First-principles data

According to vdW-DF3-opt1, a neutral Zr-on-Hf antisite (next to 1 C and 5 N) in HfZrCN in P4mm (48-atom cell, from the pure elements) (remark: doubtful: it includes the strain energy of another functional's geometry) has an E<sub>form</sub> of -0.02 eV.

At the revTPSS level, a neutral Cd vacancy (next to 3 S and 1 Se) in Cd4SSe2Te in R3m (32-atom cell, from the pure elements) (remark: doubtful: it includes the strain energy of another functional's geometry) shows an E<sub>form</sub> of 3.01 eV.

At the DFT-LDA level, neutral interstitial Cr in Cr<sub>2</sub>Ta<sub>2</sub>C<sub>3</sub> in P-1, triclinic (35-atom cell, from the pure elements) (remark: doubtful: it includes the strain energy of another functional's geometry) shows an E<sub>form</sub> of 3.48 eV.

According to SCAN+rVV10, a neutral N vacancy defect (next to 2 Ga and 4 Sc) in ordered Sc<sub>0.75</sub>Ga<sub>0.25</sub>N in C2/m, monoclinic (32-atom cell, from the pure elements) (remark: doubtful: it includes the strain energy of another functional's geometry) has an E<sub>form</sub> of 3.54 eV.

At the r2SCAN meta-GGA level, a neutral Cs vacancy defect (8-fold site) in Cs<sub>4</sub>SrSn<sub>3</sub>Se<sub>9</sub> in R3, rhombohedral (34-atom cell, from the pure elements) shows an E<sub>form</sub> of 3.85 eV.

According to SevenNet-0+D3(BJ) (machine-learned potential), a neutral Cd vacancy defect in KCd<sub>2</sub>F<sub>5</sub> in Immm, orthorhombic (32-atom cell, from the pure elements) has an E<sub>form</sub> of 6.41 eV.

According to DFT (PBEsol), a neutral Zn vacancy defect (12-fold site) in Mg<sub>7</sub>YZn<sub>5</sub> in Cm, monoclinic (26-atom cell, from the pure elements) has an E<sub>form</sub> of 1.31 eV.

At the TM level, a neutral Sr vacancy defect in SrMoNiP<sub>2</sub> in I-4m2, tetragonal (25-atom cell, from the pure elements) (remark: doubtful: it includes the strain energy of another functional's geometry) shows an E<sub>form</sub> of 3.18 eV.

According to mBEEF, a neutral La vacancy defect (site 3 of 5) in La<sub>14</sub>YAl in P4/mmm, tetragonal (32-atom cell, from the pure elements) (remark: doubtful: it includes the strain energy of another functional's geometry) has an E<sub>form</sub> of 1.40 eV.

According to SevenNet-0 (machine-learned potential), a neutral Pd vacancy defect in PdMoP<sub>2</sub> in P6<sub>3</sub>/mmc, hexagonal (32-atom cell, from the pure elements) has an E<sub>form</sub> of 0.75 eV.

At the PET-OMat-S (machine-learned potential) level, neutral N in an interstitial position in Pt<sub>4</sub>Cu<sub>3</sub>Sn in I4/mmm, tetragonal (32-atom cell, from the pure elements) shows an E<sub>form</sub> of 3.02 eV.

At the DFT (PBEsol) level, a neutral Ge vacancy defect (site 5 of 7) in Ge<sub>7</sub>S<sub>3</sub>Se<sub>4</sub> in Cm, monoclinic (42-atom cell, from the pure elements) shows an E<sub>form</sub> of 0.50 eV.

At the r2SCAN meta-GGA level, a neutral Al-on-Mo antisite (8-fold site) in TaWMo4Al2 in R-3m (32-atom cell, from the pure elements) (remark: doubtful) shows an E<sub>form</sub> of -0.78 eV.

According to HSE06 hybrid DFT, a neutral S vacancy defect in Ti<sub>7</sub>As<sub>2</sub>S<sub>2</sub> in Imm2, orthorhombic (33-atom cell, from the pure elements) (remark: doubtful: it includes the strain energy of another functional's geometry) has an E<sub>form</sub> of 4.72 eV.

At the LAK level, neutral O in an interstitial position in Ba<sub>2</sub>RuH<sub>6</sub> in Fm-3m, cubic (36-atom cell, from the pure elements) (remark: doubtful: it includes the strain energy of another functional's geometry) shows an E<sub>form</sub> of -3.05 eV.

According to DFT (PBEsol), neutral interstitial F in LuF<sub>3</sub> in Pm-3m, cubic (32-atom cell, Lu-rich) has an E<sub>form</sub> of 5.85 eV.

At the vdW-DF-cx level, neutral antisite Ti on the Cu sublattice (12-fold site) in Ti<sub>3</sub>Cu<sub>4</sub>Si<sub>2</sub> in P-62m, hexagonal (27-atom cell, from the pure elements) (remark: doubtful: it includes the strain energy of another functional's geometry) shows an E<sub>form</sub> of 0.62 eV.

At the revTPSS level, neutral F in an interstitial position in K<sub>2</sub>SiH<sub>6</sub> in Fm-3m, cubic (36-atom cell, from the pure elements) (remark: doubtful: it includes the strain energy of another functional's geometry) shows an E<sub>form</sub> of -2.83 eV.

At the SevenNet-l3i5 (machine-learned potential) level, neutral O in an interstitial position in BaPt<sub>2</sub>CuGa<sub>4</sub> in R-3m, rhombohedral (32-atom cell, from the pure elements) shows an E<sub>form</sub> of -3.43 eV.

At the DFT-LDA level, neutral antisite Cu on the Al sublattice (site 2 of 3) in IrNiCu<sub>2</sub>Al<sub>4</sub> in Cmm2, orthorhombic (32-atom cell, from the pure elements) (remark: doubtful: it includes the strain energy of another functional's geometry) shows an E<sub>form</sub> of 0.38 eV.

According to TPSS, neutral interstitial O in NaBiTi<sub>2</sub>O<sub>6</sub> in P4mm, tetragonal (30-atom cell, from the pure elements) (remark: doubtful: it includes the strain energy of another functional's geometry) has an E<sub>form</sub> of 0.82 eV.

According to HSE06 hybrid DFT, neutral antisite C on the Al sublattice in Zr<sub>3</sub>W<sub>3</sub>Al<sub>2</sub>C<sub>4</sub> in P-3m1, trigonal (48-atom cell, from the pure elements) (remark: doubtful: it includes the strain energy of another functional's geometry) has an E<sub>form</sub> of 4.38 eV.

At the r2SCAN+rVV10 level, a neutral Mn vacancy defect in VMoMnFeAl in R3m, rhombohedral (35-atom cell, from the pure elements) shows an E<sub>form</sub> of 2.03 eV.

At the PET-MAD-S 1.6 (machine-learned potential) level, a neutral Sn vacancy defect in Ag<sub>2</sub>SnBiTe<sub>4</sub> in P2/m, monoclinic (32-atom cell, from the pure elements) shows an E<sub>form</sub> of 1.21 eV.